Computed values

crystal; space group; case; functional; remark; result
CdIn₂GeAs₄; #121; -; r2SCAN; -; incompressibility 59 GPa
lanthanum yttrium oxide; #194; -; HSE06; -; calculated Eg (direct) 5.086 eV
Rb2ZrClI3Br2; Cm; -; HSE06; -; "average distance between each Br atom and its closest neighbour 2.613 angstrom; average distance between each I atom and its closest neighbour 2.888 angstrom"
HgGa2S2Se2; C2; -; PBEsol; -; V/N 23.7 A^3/atom
titanium zirconium nitride Ti₄ZrN₄; #87; -; PBEsol; -; "c33 478.2 GPa; c44 129.4 GPa; VRH Poisson's ratio 0.252; longitudinal sound speed in the polycrystalline material 8.731 km/s; polycrystalline transverse sound velocity 5.025 km/s; θD from the mean sound velocity 750.7 K"
Ga₃BP₃Sb; #156; -; HSE06; -; calculated band gap Eg 0.00 eV
MgZn₂Se₂Te; #8; -; HSE06; -; calculated band gap Eg 2.42 eV
HfSnS₂Te₂; #156; +3% uniaxial strain parallel to [112̄0]; rVV10; doubtful: two programs disagree under rVV10; strain energy 3.658 meV per atom
PdAl2F6; Fm-3m; on the lattice of PdTl2F6; PBEsol; doubtful; "mean high-frequency relative permittivity 3.702; direction-averaged n(0) 1.924"
tungsten molybdenum carbide W₃MoC₄; #25; -; LDA; doubtful: it includes the strain energy of another functional's geometry; formation energy -0.25 eV per atom
lutetium iridium boride LuIr₃B₂; #191; -; r²SCAN+SOC; -; DOS within ~0.2 eV of EF 0.319 states/eV per atom
NaCaTeI; #160; -; PBEsol; doubtful; me* 0.58 m_0
MoN; P63/mmc; -0.5% uniaxial strain along [0001]; PBEsol; -; "DOS within ~0.2 eV of EF 0.376 states/eV per atom; strain energy 0.553 meV per atom; tension-positive uniaxial stress -3.437 GPa"
intermetallic LaZn; #166; -; PBEsol; -; "polycrystalline transverse sound velocity 2.050 km/s; θD from the mean sound velocity 232.1 K"
magnesium zinc telluride MgZn₄Te₅; #82; -; HSE06; -; calculated Eg (direct) 2.400 eV
Ta5Ru; Cmmm; +1.5% uniaxial strain along [100]; PBEsol; -; V/N 16.9 A^3/atom